First-principles data

Within HSE, Sr3CaLa2Te6 (space group C2/m, #12) is found to have a calculated band-gap energy (incl. SOC) of 0.00 eV.

Sc4SnGeC (space group Cmcm) was studied in HSE, where its calculated band-gap energy (incl. SOC) equals 0.00 eV.

Ni3Sn2Se2 (space group R-3m, #166) was studied in r²SCAN, where its calculated band-gap energy (incl. SOC) equals 0.00 eV.

VPdAu2 (space group P21/m, #11) was studied in r²SCAN, where its calculated band-gap energy (incl. SOC) equals 0.00 eV.